DFT results

PBE+D3(BJ) gives the (010) surface of SnGeO4 in Cmmm (13.1 Å film) (remark: doubtful: it includes the strain energy of another functional's geometry) an E_surf of 1.24 J/m2. GGA-PBEsol gives Ge substituting for N (site 3 of 3) in Sc4AlN5 in Immm (20% Ge) a unit-cell edge length a of 3.283 Å, a cell length b of 4.437 Å, a lattice parameter c of 17.47 Å, an average bond length at the dopant site (6 nearest neighbors) of 2.730 Å and a relative change in mean atomic volume of 19.17 %. rSCAN predicts that W in Im-3m has a DOS within ~0.4 eV of E_F of 0.423 states/eV per atom. r²SCAN gives the Ta(Zr) defect in ZrSiC2 in P63mc (1 in 8) a substitution energy E_sub of 0.63 eV. GGA-PBE predicts that La2IrAgSb2 in R3m has a cell volume per atom of 28.0 Å^3/atom. GGA-PBEsol gives the MgCdZn2S4(010) surface in Cm (3.9 Å film) a VBM depth below vacuum of 6.34 eV. LDA gives the (001) surface of BaAg2TiSe4 in I222 (8.4 Å film) a VBM depth below vacuum of 5.67 eV. r²SCAN gives the NiZnSe2(11-20) surface in R-3m (5.4 Å film) an E_surf of 0.69 J/m2. SevenNet-0 (machine-learned potential) gives HfZrCN in P4/mmm (remark: without LO-TO splitting) a highest phonon wavenumber at q = 0 (without LO–TO splitting) of 507 1/cm. GGA-PBEsol predicts that the TiMoCo(010) surface in Ima2 (5.8 Å film) has an average distance from each atom to its closest neighbor of 2.400 Å, a film thickness t from the outermost nuclear positions of 4.450 Å and a smallest interatomic separation of 2.315 Å. GGA-PBE predicts that the TaAl(11-20) surface in R-3m (8.8 Å film) has an E_surf of 1.91 J/m2. r²SCAN+D3(BJ) predicts that WMo3S6Se2 in Cm has a unit-cell edge length a of 25.65 Å, a cell length b of 3.201 Å and a lattice parameter c of 5.541 Å. LDA predicts that hcp Cu has a DOS within ~0.2 eV of E_F of 0.322 states/eV per atom and an average band velocity magnitude at E_F of 9.725 10⁵ m/s. GGA-PBE gives wurtzite GaN in P63mc a unit-cell edge length a of 3.217 Å and a lattice parameter c of 5.240 Å. As measured, it has a = 3.18, c = 5.166 Å (hexagonal). SevenNet-0+D3(BJ) (machine-learned potential) predicts that Hf2TiSnO8 in Immm has a cell volume per atom of 12.0 Å^3/atom. GGA-PBE gives the LaAsO3(001) surface in P21/m (6.1 Å film) an average distance from each atom to its closest neighbor of 1.943 Å, a film thickness t from the outermost nuclear positions of 4.577 Å and a smallest interatomic separation of 1.774 Å.